| Crystal | Space group | Case | Functional | Remark | Result |
|---|---|---|---|---|---|
| Nb3V3Pt2 | R32 | (10-10) surface, 4.0 Å film | r²SCAN | - | mean distance to the nearest neighbour 2.433 Å; distance between the film's outermost nuclei 3.067 Å; shortest distance between two atoms 2.255 Å |
| tetragonal CoAgCu4 | P4mm | neutral Co vacancy (V_Co), 54-atom supercell | r²SCAN | - | mean outward shift of the defect site's first shell of neighbours -0.036 Å; largest shift of a host atom 0.067 Å |
| tetragonal Ta3Mo5 | I4mm | (100) facet, 11.2 Å thin film | r2SCAN+SOC | doubtful: it includes the strain energy of another functional's geometry | surface energy 3.0 J/m² |
| Sc2Zn2O5 | P-3m1 | - | PBEsol | - | formation energy -2.5 eV per atom |